Simulation summary

| compound | case | theory | remark | result |
|---|---|---|---|---|
| SiH₃Cl* → SiH₃* + Cl* over RuSi(110) in the CsCl structure type, Ru/Si-terminated, carrying 6.2 CO/nm² | 0.97 nm² cell | RPBE//rev-vdW-DF2 | the surface itself rearranges | Ea,rev (from separately adsorbed products) 0.85 eV |
| SiO₂(101) (α-cristobalite, 4.9 single silanols/nm²) | gain peak (mostly the O-H stretch of hydrogen-bonded OH bonded to Si) in the infrared difference spectrum (after less before, reacting groups only, field normal to the surface, 20 cm-1 line width) of the step O-Ru(C5H5)(CO)2* + H2O → O-Ru(OH)(CO)2* + CpH (earlier: RuCpEt(CO)2 binds at O-H and loses Et as C2H6), 1.6 nm² cell | r²SCAN+rVV10 | not checked against measurements; the product may have lower forms | ΔIIR gained per cell (equal-height single line) 540 km/mol |
| wurtzite-phase Al₀.₆₇Sc₀.₃₃N(0001) layer between two aluminum (111) contacts held at the same potential | 8 cation planes thick, ordered alloy with zigzag chains of the rarer cation, fcc Al strained to fit the film, abrupt single-domain model, polarized from bottom to top, with one N vacancy in the layer of cation plane 4 from the bottom, one per 55 Å², neutral cell | r²SCAN+rVV10 | not checked against measurements; an electrode reconstructed | d(vacancy–nearest Sc) after relaxation 2.09 Å; d(vacancy–nearest N) after relaxation 2.92 Å; d(vacancy–nearest Al) after relaxation 1.89 Å |
| clean rutile SnO₂(110) slab | ordered monolayer of the thiol C6H6S (R-SH → RS* + H*, R = phenyl, H* on a surface anion), 4.66 molecules per nm², 2 per cell | rev-vdW-DF2 | this kind of calculation missed its lab check; sensitive to the slab's thickness; such tilts were far too large | mean chain tilt from the substrate normal 35 degrees |
| SiO₂ on (11̄00) GaN | N atom (bonded to 1 Si at 1.76 Å and 3 Ga at 1.92 to 2.02 Å; 2.0 Å from the defect's centre; 0.9 Å into the GaN from the interface) at a Ga dangling bond (backed by three N) (charge 0; spin moment 1 μB; 0.6 Å into the GaN from the interface) in a stack | HSE06 ΔSCF | atoms' shifts narrowly missed their lab check; one small model of the interface; the mean of any spin-split line | ΔBE (N 1s, same atom, with defect minus without) -0.08 eV |
| amorphous Si₃N₄ surface bearing 4.3 F nm⁻² and 4.3 NH nm⁻² | intact adsorbed Hf(NMe2)4, coverage 0.86 per nm² | r²SCAN on r²SCAN+rVV10 geometries | one small patch, and a learned potential made the glass; the surface is metastable, as it has a lower form | E_vac(with adsorbate) − E_vac(without adsorbate) -0.69 eV |
| Si(110) surface with each topmost Si atom bonded to one H atom | etch step Br2(g) → Br (on a further Si) + Br (on the site's own Si), with the surface's Si-Si parted, and Si-H formed (the first reaction of Br2 near the Si-H end group's bond of (*Si)(*SiH)2SiH), 1.25 nm² cell | r²SCAN+rVV10 | - | TS bond distance of the Br–Br bond cleaved in the reaction 2.62 Å; lower limit of the transition-state imaginary vibrational frequency 276 cm⁻¹ |
| reaction Pt(CH2CHCH2)2* → Pt(CH2CHCH2)* + CH2CHCH2* on Si-terminated PtSi(011) (axes b < a < c) precovered with 3.8 N(CH3)2 per nm² | 1.58 nm² cell | rev-vdW-DF2 | - | transition-state Pt–C bond length for the bond being broken 2.60 Å; ν‡ (magnitude of the imaginary frequency, fixed slab) 73 cm⁻¹; q_Bader(ads) at the TS -1.32 e; ZPE correction to the forward barrier 0.00 eV |